First-principles data

ωB97M-V/SMD//B3LYP-D4 with no outer waters run on [Co(C2H4NO2)2(H2O)2]⁺(aq), octahedral, singlet, ligand bound by 2 amine N and 2 carboxyl O; ligand, in any protonation state: glycinate finished: Co IAO atomic charge = 1.40 e, mean intrinsic atomic orbital charge per glycinate ligand = -0.38 e, mean IAO charge of the aqua ligands = 0.18 e, maximum hydrogen IAO charge = 0.448 e